Calculated properties

1. hexagonal MgS₂ [P6₃/mmc]: GGA-PBE mass per unit volume 2.344 g cm⁻³, average distance from each atom to its closest neighbor 2.271 Å, a-axis length 3.973 Å, lattice constant c 9.164 Å, minimum pair distance r_min around Mg sites 2.607 Å
2. monoclinic ZrNbO₄ [P2₁]: GGA-PBEsol (remark: doubtful) electronic density of states near the Fermi level (within about 0.4 eV) 0.396 states/eV per atom